Simulation summary

We ran r2SCAN+rVV10 with HSE06 band edges on body-centered cubic Nb(110) on a tetragonal InGaP2(100) [zincblende (110)] substrate (remark: this method failed a lab check: a barrier's change between two metals on one substrate) and found that its electron barrier is 0.56 eV and its hole barrier is 1.22 eV.
When N replacing Ge or Si at the interface of SiO2 grown on Si0.75Ge0.25(001) (1.66×10¹⁴ per cm²) is calculated with r²SCAN (remark: another sort of site lies lower; a lone dopant may differ; an idealized interface; this method failed its lab check), the segregation energy (from the interior of Si0.75Ge0.25) is -1.34 eV and the potential step from the dopant (rise of SiO2's bands against Si0.75Ge0.25's) is -0.10 eV.
When the hexagonal TlInS2(0001)/C-type Lu2Si2O7(110) interface is calculated with r2SCAN+rVV10, the work of separation is 0.27 J/m², the shortest distance across is 2.91 Å and the interface dipole is -0.27 eV.
When BiInO3/BiScO3 on BaSnO3(001) is calculated with a dielectric-dependent hybrid + SOC, the hole barrier from the first layer into the second is 0.113 eV, the computed first layer's gap is 3.381 eV and the computed second layer's gap is 3.422 eV.
We ran HSE06 + SOC on the GaP/GaP0.5As0.5 heterojunction grown on GaP(001) and found that its electron barrier from the first layer into the second is -0.011 eV, its hole barrier from the first layer into the second is -0.392 eV, its computed first layer's gap is 2.218 eV and its computed second layer's gap is 1.816 eV.
When β-Al1.25Ga0.75O3/β-Al0.75In0.25GaO3 on β-Al1.25Ga0.75O3(010) is calculated with a dielectric-dependent hybrid + SOC, the electron barrier from the first layer into the second is -0.893 eV, the computed first layer's gap is 6.737 eV and the computed second layer's gap is 5.682 eV.
When the hexagonal NiAs(10-10)/tetragonal LaCuOSe(100) interface is calculated with r2SCAN+rVV10 (remark: this method failed a lab check: work of separation), the work of separation is 0.69 J/m².
We ran r2SCAN+rVV10 with dielectric-dependent hybrid r2SCAN band edges on cubic AlAs(110) on tetragonal InGaAs2(100) [zincblende (110)], fit 3 (remark: this method missed its lab check) and found that its valence offset (film less substrate) is -0.84 eV and its conduction offset (film less substrate) is 0.81 eV.
We ran HSE06 + SOC on the Ge/ZnSe0.5625S0.4375 heterojunction grown on Ge(110) and found that its hole barrier from the first layer into the second is 1.702 eV, its computed first layer's gap is 0.716 eV and its computed second layer's gap is 2.430 eV.
We ran r²SCAN on Te_Si substitutional defect at the Si(110)-SiO2 interface, graded-interface model (1.59×10¹⁴ per cm²) (remark: another sort of site lies lower; energies inside the oxide are probably several eV too high; a lone dopant may differ; an idealized interface; this method failed its lab check) and found that its energy relative to the main interface site (in place of Si, in the interior of SiO2) is 5.64 eV and its energy relative to the main interface site (in place of O, in the interior of SiO2) is -0.63 eV.
We ran r2SCAN+rVV10 on the tetragonal TeO2(101)/face-centered cubic Pd(110) interface (remark: this method missed its lab check) and found that its electronic permittivity of the film along the normal is 5.24.
We ran r2SCAN with HSE06 band edges on Mo3Si on InGaAs2(001) (remark: this method failed a lab check: a barrier's change between two contacts on one III–V crystal; this method failed a lab check: a barrier's change between two nitrides or other such compounds on Si or Ge) and found that its electron barrier is -0.05 eV and its hole barrier is 0.56 eV.
When In(101)/Ti-ended Ti2AlC(0001) is calculated with r2SCAN+rVV10 (remark: this method failed its lab check), the work of separation is 3.10 J/m², the work of adhesion (at most twice the metal's surface energy) is 1.03 J/m² and the contact angle is 0 degrees.
We ran r2SCAN+rVV10 on the orthorhombic ScSi(010)/half-Heusler NbFeSb(110) interface and found that its shortest distance across is 2.44 Å and its interface dipole is -1.43 eV.
When NbPt2 on β-Ga2O3(001) is calculated with r2SCAN with HSE06 band edges (remark: this method failed its lab check), the electron barrier is 0.72 eV and the hole barrier is 3.47 eV.
We ran r2SCAN+rVV10 on the hexagonal GaN(10-10)/monoclinic V2O5(001) interface and found that its work of separation is 0.51 J/m², its shortest distance across is 1.95 Å and its interface dipole is -1.56 eV.
When the KNbO3/SrHf0.5Zr0.5O3 heterojunction grown on NdScO3(001) is calculated with a dielectric-dependent hybrid + SOC (remark: this method failed a lab check: barrier for electrons), the electron barrier from the first layer into the second is 2.693 eV.
When the Al0.9375In0.0625Sb/GaSb heterojunction grown on GaSb(001) is calculated with HSE06 + SOC, the electron barrier from the first layer into the second is -0.424 eV, the hole barrier from the first layer into the second is -0.389 eV, the computed first layer's gap is 1.402 eV and the computed second layer's gap is 0.589 eV.
When substitutional In on the Ga site at the As-terminated ErAs(001)/GaAs(001) interface (1.56×10¹⁴ per cm²) is calculated with HSE06 (remark: an idealized interface; the same calculation in r2SCAN failed its lab check on Si and Ge), the energy relative to the main interface site (in place of Ga, in the interior of GaAs) is 0.20 eV, the energy relative to the main interface site (in place of Ga, in the fourth atomic layer of GaAs) is 0.00 eV and the energy relative to the main interface site (in place of Ga, in the second atomic layer of GaAs) is 0.08 eV.
When the rhombohedral Bi2Se3(0001)/orthorhombic SrV2O6(100) interface is calculated with r2SCAN+rVV10, the work of separation is 0.13 J/m², the shortest distance across is 2.83 Å and the interface dipole is -0.53 eV.
When P4/mmm TiAl(101) on Cmcm Al2TiO5(011) is calculated with r2SCAN+rVV10 (remark: this method failed a lab check: work of separation), the work of separation is 0.94 J/m².
When Ibam Ba2ZnSb2(010) on P63mc CdSe(11-20) is calculated with r2SCAN+rVV10, the work of separation is 0.81 J/m², the shortest distance across is 2.92 Å and the interface dipole is -2.43 eV.
We ran r²SCAN on chlorine interstitial at the interface between type-B NiSi2(111) and Si(111) (1.95×10¹⁴ per cm²) (remark: another sort of site lies lower; an idealized interface; this method failed its lab check) and found that its segregation energy (from the interior of Si) is -0.93 eV, its segregation energy (from the interior of NiSi2) is -3.71 eV, its partition energy (inside NiSi2 less inside Si) is 2.78 eV and its shift of the electron barrier (doped less clean) is -0.53 eV.
When cubic LuPd(110) on an orthorhombic SrN6(011) substrate is calculated with r2SCAN+rVV10 with HSE06 band edges (remark: this method failed a lab check: a barrier's change between two metals on one substrate), the electron barrier is 1.53 eV and the hole barrier is 3.39 eV.